Crystal; Space group; Theory; Remark; Energy of mixing from SnSiTe3 and SnGeTe3 in the P-31m structure [meV/atom]
ordered SnSi0.5Ge0.5Te3; P31m; rMS-RPBEl; doubtful: it includes the strain energy of another functional's geometry; 1.788